DFT results

Within r²SCAN, a rhodium-on-aluminum substitution (RhAl) in Al₃InP₄ (space group P-43m, #215) (ordered alloy) (remark: this charge state isn't settled) is found to have a nearest-neighbour distance dNN of Rh (neighbour: P), charge 0 of 2.32 Å, an off-center displacement of Rh (charge state 0) of 0.08 Å, a nearest-neighbour distance dNN of Rh (neighbour: P), charge -1 of 2.31 Å, an off-center displacement of Rh (charge state -1) of 0.18 Å, a nearest-neighbour distance dNN of Rh (neighbour: P), charge -2 of 2.34 Å and an off-center displacement of Rh (charge state -2) of 0.07 Å.

Within r²SCAN, a rhodium-on-aluminum substitution (RhAl) in AlGa₃P₄ (space group P-43m, #215) (ordered alloy) (remark: this charge state isn't settled) is found to have a nearest-neighbour distance dNN of Rh (neighbour: P), charge -1 of 2.33 Å, an off-center displacement of Rh (charge state -1) of 0.01 Å, a nearest-neighbour distance dNN of Rh (neighbour: P), charge -2 of 2.30 Å and an off-center displacement of Rh (charge state -2) of 0.17 Å.